Compound  Space group  Case  Functional  Remark  Substitutional energy [eV]
Ag2ZnSiO4  Pc  Ga substituting for Si, 1 in 4  GGA-PBEsol  -  4.44
GeSi2N4  Pm  O substituting for N (site 5 of 8), 1 in 16  GGA-PBE  -  -0.09
HfTiO4  I-4m2  Ta at the Ti position (Ta_Ti), on 1 of 5 sublattice sites  WC  doubtful: it includes the strain energy of another functional's geometry  0.79
Zn2SeTe  P2  Br substituting for Te (site 1 of 2), 1 in 6  PET-MAD-S 1.6 (machine-learned potential)  -  -0.36
Ta2Nb2C3  R3m  Mo at the Nb position (Mo_Nb) (3-fold site), on 1 of 8 sublattice sites  r2SCAN+rVV10  -  0.91
Zr2CN  P-3m1  B at the C position (B_C) (site 2 of 2), on 1 of 9 sublattice sites  LAK  doubtful: it includes the strain energy of another functional's geometry  1.20
1T-PtSe2  -  As at the Se position (As_Se), 1-in-18 doping, with +1.6% equibiaxial strain parallel to (0001)  PBE+D3(BJ)  -  0.11
Ga2Al2As3Sb  Pmm2  Ge at the Sb position (Ge_Sb), on 1 of 4 sublattice sites  GGA-PBE  doubtful: it includes the strain energy of another functional's geometry  0.70